DFT results

Task: estimate the optB86b-vdW result for Al4GaB7P12 (Cm) (close pair) (remark: doubtful: it includes the strain energy of another functional's geometry).
Answer: interaction energy of the pair (negative for attraction) -0.457 eV

Task: estimate the r2SCAN result for H_i^{0} in Hf2CrN3 (Immm) (30-atom cell).
Answer: density of states within about 0.4 eV of the Fermi level 0.265 states/eV per atom, spin polarisation near the Fermi level -1.77 %, net spin moment of the cell 12.92 μB and largest spin moment on one atom 2.966 μB

Task: estimate the GAM result for Li2CaAg2P2 (R-3m) (remark: doubtful: it includes the strain energy of another functional's geometry).
Answer: formation energy -0.24 eV/atom

Task: estimate the r2SCAN result for the (110) surface of Fe2Nb2O7 (C2/m) (10.0 Å film).
Answer: mean distance to the nearest neighbour 1.900 Å, distance between the film's outermost nuclei 9.227 Å and shortest distance between two atoms 1.853 Å

Q: What does PBEsol give for K_Sr in SrH2O2 (Pnma) (1 in 8)?
A: The substitution energy is 5.09 eV.

Q: What does PBEsol give for the (110) surface plane of Rb4Hg2O (C2/m) (12.4 Å film)?
A: The work function is 1.86 eV.

Task: estimate the r2SCAN result for the (110) surface plane of Ti3Co2Cu (P4/mmm) (6.3 Å film) (remark: doubtful).
Answer: density of states within about 0.2 eV of the Fermi level 0.645 states/eV per atom, spin polarisation near the Fermi level -0.44 % and largest spin moment on one atom 1.265 μB

Q: What does HSE06 give for the (010) surface plane of Hg4ZnSe4Te (Imm2) (8.7 Å film)?
A: The calculated band gap is 1.21 eV.

Task: estimate the HSE06 result for Sn_In in InTe-II (1 in 16).
Answer: density of states within about 0.4 eV of the Fermi level 0.398 states/eV per atom

Task: estimate the PBEsol result for Sc6FeZn5 (Immm).
Answer: density of states within about 0.4 eV of the Fermi level 0.702 states/eV per atom, shear modulus (Hill average) 46.83 GPa, Young's modulus (Hill average) 119.7 GPa, Poisson's ratio (Hill average) 0.278, longitudinal speed of sound in a polycrystal 5.403 km/s and transverse speed of sound in a polycrystal 2.998 km/s

Q: What does PBEsol give for the (100) surface of HfNbAu (P4/nmm) (3.4 Å film)?
A: The surface energy is 2.20 J/m2.

Q: What does HSE06 give for the (101) surface plane of BaMg2Bi2 (I4/mmm) (8.8 Å film)?
A: The calculated smallest direct gap is 1.253 eV.

Task: estimate the HSE06 result for a neutral Y vacancy in Y2Ga3Al3 (Pmmm) (32-atom cell, from the pure elements) (remark: doubtful: it includes the strain energy of another functional's geometry).
Answer: formation energy 2.83 eV

Q: What does PBEsol give for TiRuIrAl (F-43m)?
A: The shear modulus (Hill average) is 141.8 GPa, the Young's modulus (Hill average) is 356.8 GPa, the elastic constant C11 is 440.5 GPa, the elastic constant C12 is 149.0 GPa, the elastic constant C44 is 139.1 GPa and the Poisson's ratio (Hill average) is 0.259.

Task: estimate the r2SCAN result for V_Zr^{0} (12-fold site) in Zr6GaBi2 (P-62m) (27-atom cell).
Answer: mean outward shift of the defect site's first shell of neighbours -0.041 Å and largest shift of a host atom 0.358 Å

Task: estimate the HSE06 result for the (001) surface plane of NaO4I (C2/c) (11.7 Å film).
Answer: ionization energy 9.59 eV

Task: estimate the AM05 result for Mg3La3Cu3As2P4 (Cm) (remark: doubtful: it includes the strain energy of another functional's geometry).
Answer: energy of mixing from MgLaCuP2 and MgLaCuAs2 in the P3m1 structure 1.847 meV/atom

Task: estimate the rVV10 result for V_Sn^{0} (site 4 of 4) in Sn8GeSi7 (P-4) (32-atom cell, from the pure elements) (remark: doubtful: it includes the strain energy of another functional's geometry).
Answer: formation energy 0.63 eV

Task: estimate the r2SCAN result for the (100) surface plane of In3SbTe2 (Immm) (8.6 Å film).
Answer: surface energy 0.36 J/m2

Q: What does PBEsol give for Bi_Sn (next to 3 Cu and 3 Ni) in Ni2AuCuSn4 (P-3m1) (1 in 16)?
A: The density of states within about 0.4 eV of the Fermi level is 0.444 states/eV per atom.

Task: estimate the r2SCAN result for Pt substituting for Au in AuCu2In (I-4m2) (1 in 9).
Answer: density of states within about 0.4 eV of the Fermi level 0.294 states/eV per atom

Task: estimate the r2SCAN result for the (10-10) surface plane of Co3AuSn2 (P-3m1) (11.2 Å film).
Answer: surface energy 1.01 J/m2

Q: What does HSE06 give for Hf4Ni7PdSn4 (P-43m)?
A: The density of states within about 0.4 eV of the Fermi level is 0.308 states/eV per atom and the energy of mixing from HfPd2Sn and HfNi2Sn in the Fm-3m structure is 11.06 meV/atom.

Q: What does HSE06 give for V_Sc^{0} (4-fold site) in Sc4S3 (Cmmm) (28-atom cell, Sc-rich) (remark: doubtful: it includes the strain energy of another functional's geometry)?
A: The formation energy is 1.59 eV.